With vdW-DF2, we obtain for substitutional Sn on the Pb site in orthorhombic BaCaPb in Pnma (1 in every 8 substituted) (remark: doubtful: it includes the strain energy of another functional's geometry) an energy of substitution of -0.20 eV.